Computed values

When one impact of a neutral 50 eV Ar atom on surface-fluorinated monoclinic HfO2(-111) (F areal density 18.3 nm⁻²) (incident along the normal, aimed at a point 0.1 Å from the highest atom, which is F, on a line that passes 0.08 Å from F 1.8 Å above the top and 0.69 Å from Hf at the top, slab at 0 K) is calculated with r²SCAN molecular dynamics (remark: one trajectory, not a mean), the greatest depth of the Ar (below the host's highest atom, negative above it) is -2.34 Å, the closest approach of the projectile to any F atom is 1.30 Å, the closest approach of the projectile to any Hf atom is 2.59 Å, the greatest recoil energy of any of the slab's O atoms is 1.77 eV, the greatest recoil energy of any of the slab's Hf atoms is 10.13 eV and the greatest recoil energy of any of the slab's F atoms is 28.96 eV.